Computed values

Compound, Symmetry, System, experiment, Functional, Result
trigonal MgSSe2Zn2, No. 156, -, -, r²SCAN, lowest optical phonon at the zone centre (negative if imaginary) 49.39 cm⁻¹; mean electronic relative permittivity 5.379; long-wavelength refractive index (mean over directions) 2.319; birefringence (extraordinary less ordinary index) -0.068
Cs2SnF6, Fm-3m, -, -, r2SCAN+D3(BJ)-ATM, lowest optical phonon at the zone centre (negative if imaginary) 62.28 cm⁻¹; mean electronic relative permittivity 2.060; long-wavelength refractive index (mean over directions) 1.435; birefringence (extraordinary less ordinary index) 0.000
orthorhombic Mo2NbP4Ta, No. 44, -, -, PET-OMat-S (machine-learned potential), lowest optical phonon at the zone centre (negative if imaginary) 155.9 cm⁻¹
trigonal Al3As2P, No. 156, -, -, GFN1-xTB (tight binding), lowest optical phonon at the zone centre (negative if imaginary) 45.71 cm⁻¹
tetragonal Cd2SeTe, No. 115, +3% equibiaxial strain in (001), -, PBEsol, lowest optical phonon at the zone centre (negative if imaginary) 40.89 cm⁻¹
trigonal CrHfN3Nb, No. 156, -, -, SevenNet-l3i5 (machine-learned potential), lowest optical phonon at the zone centre (negative if imaginary) 84.22 cm⁻¹
tetragonal Br4Cl2Cs2Sn, No. 139, -, -, AM05, lowest optical phonon at the zone centre (negative if imaginary) 20.97 cm⁻¹
TiO2(B), C2/m, at 4 GPa, -, PET-OMat-S (machine-learned potential), lowest optical phonon at the zone centre (negative if imaginary) 119.3 cm⁻¹
hexagonal CaLiPb, No. 187, -, -, PET-OMat-S (machine-learned potential), lowest optical phonon at the zone centre (negative if imaginary) 45.70 cm⁻¹
orthorhombic C5Nb4Ta, No. 38, -, -, PET-OMat-S (machine-learned potential), lowest optical phonon at the zone centre (negative if imaginary) 46.99 cm⁻¹
trigonal AlBNSb, No. 156, -, -, SevenNet-0 (machine-learned potential), lowest optical phonon at the zone centre (negative if imaginary) 115.9 cm⁻¹
4H-SZn, -, +3.6% equibiaxial strain in (0001), "unstrained SZn (cubic, F-43m): electronic permittivity 5.13", PBE, lowest optical phonon at the zone centre (negative if imaginary) 59.91 cm⁻¹; mean electronic relative permittivity 5.965
cubic ReRuV2, No. 225, -, -, vdW-DF-C09, lowest optical phonon at the zone centre (negative if imaginary) 167.9 cm⁻¹
cubic LiSb2, No. 205, -, -, PBE, lowest optical phonon at the zone centre (negative if imaginary) -68.58 cm⁻¹
TiRuO4, P-421m, -1% uniaxial strain along [001], -, PBE, lowest optical phonon at the zone centre (negative if imaginary) 108.1 cm⁻¹
SrMg2CO, P3m1, -1.6% biaxial strain in the (10-10) plane, -, SevenNet-0 (machine-learned potential), lowest optical phonon at the zone centre (negative if imaginary) 130.6 cm⁻¹